Computed values

IrTe [R-3m] was studied in r2SCAN+D4, where its ΔE_f equals 0.09 eV atom⁻¹. HgZnSiO4 [I-4] was studied in DFT-r2SCAN, where its ΔE_f equals -1.84 eV atom⁻¹. HfMoTc2 [Fm-3m] was studied in DFT-r2SCAN, where its ΔE_f equals -0.32 eV atom⁻¹. Within r2SCAN+rVV10, KHoS2 [R-3m] is found to have a ΔE_f of -2.21 eV atom⁻¹. La2MgO4 [Pbam] was studied in DFT-r2SCAN, where its ΔE_f equals -3.29 eV atom⁻¹. Within DFT-r2SCAN, EuTa2WS6 [Amm2] is found to have a ΔE_f of -1.43 eV atom⁻¹. Zn4GeAs4 [P1] was studied in DFT-r2SCAN, where its ΔE_f equals -0.18 eV atom⁻¹. Within r2SCAN+rVV10, HgSe2 [P3121] is found to have a ΔE_f of -0.12 eV atom⁻¹. Within r2SCANh, MgGa(CN2)2(OH) [Cc] is found to have a ΔE_f of -0.66 eV atom⁻¹. Within DFT-HSE06, CsNaLi2Lu2O5 [Cmcm] is found to have a ΔE_f of -2.46 eV atom⁻¹. ordered Ge0.125Si0.875O2 [P3121] was studied in DFT-HSE06, where its ΔE_f equals -2.76 eV atom⁻¹. BaGeAs2 [I-42d] was studied in HSE06+D3, where its ΔE_f equals -0.71 eV atom⁻¹. YBiGaSbO7 [Ima2] was studied in DFT-r2SCAN, where its ΔE_f equals -2.21 eV atom⁻¹. Within DFT-r2SCAN, YTc2 [Fd-3m] is found to have a ΔE_f of -0.14 eV atom⁻¹. manganese distannide [I4/mcm] was studied in DFT-r2SCAN, where its ΔE_f equals 0.01 eV atom⁻¹. In the lab, it shows a formation enthalpy of -27.4 kJ/mol (tetragonal, 298 K). calcium peroxide [I4/mmm] was studied in r2SCANh, where its ΔE_f equals -2.07 eV atom⁻¹. Experimentally, it has a formation enthalpy of -157.5 kcal/mol (CaC2 type, 298 K).